Calculations on the reaction PO2Br(g) + e⁻ → PO2⁺(g) + Br(g) + 2e⁻ with ωB97M-V//ωB97X-D3(BJ) (remark: not checked against measurements) yield a 0 K thermochemical limit for the reaction of 13.57 eV.
Calculations on the gas-phase ion-pair formation e⁻ + C6H6 → Ph⁺ + H⁻ + e⁻ (parent molecule: benzene) with B2GP-PLYP-D3(BJ)//ωB97X-D3(BJ) (remark: not checked against measurements) yield a 0 K thermochemical limit for the reaction of 12.43 eV.
Calculations on the gas-phase dissociative ionization e⁻ + GeHMe2 → GeMe2⁺ + H + 2 e⁻ with ωB97M-V//ωB97X-D3(BJ) (remark: not checked against measurements) yield a 0 K thermochemical limit for the reaction of 10.06 eV.
Calculations on the Cl⁻ + SiClBrI⁺ ion-pair channel of gas-phase SiCl2BrI under electron impact with ωB97M-V//ωB97X-D3(BJ) (remark: not checked against measurements) yield a 0 K thermochemical limit for the reaction of 8.43 eV.
Calculations on the gas-phase dissociative ionization e⁻ + AcOH → CH3CO + OH⁺ + 2 e⁻ (parent molecule: acetic acid) with B2GP-PLYP-D3(BJ)//ωB97X-D3(BJ) (remark: this method's mean absolute error is over its lab check's limit) yield a 0 K thermochemical limit for the reaction of 17.49 eV.
Calculations on the reaction MoF5(NCO)(g) + e⁻ → MoF4(NCO)⁺(g) + F(g) + 2e⁻ with r²SCAN-D4//ωB97X-D3(BJ) (remark: not checked against measurements) yield a 0 K thermochemical limit for the reaction of 13.05 eV.
Calculations on the gas-phase ion-pair formation e⁻ + B(CH2SiMe3)Cl2 → BCl2⁻ + CH2SiMe3⁺ (rearranged) + e⁻ with ωB97M-V//ωB97X-D3(BJ) (remark: not checked against measurements) yield a 0 K thermochemical limit for the reaction of 9.66 eV.
Calculations on the gas-phase dissociative ionization e⁻ + AsMe → As⁺ + CH3 + 2 e⁻ with CCSD(T)//ωB97X-D3(BJ) (remark: not checked against measurements; an atom's spin-orbit lowering may be too small) yield a 0 K thermochemical limit for the reaction of 12.05 eV.